Computed values

| Compound | Space group | Case | Theory | Remark | Electron affinity [eV] |
|---|---|---|---|---|---|
| nickel selenite(100) slab | Pnma, No. 62 | slab thickness = 5.8 Å | HSE06 | not the ground state | 4.2 |
| InAl2B2As5 | R3m | (11-20) surface, 5.7 Å film | r2SCAN | - | 4.2 |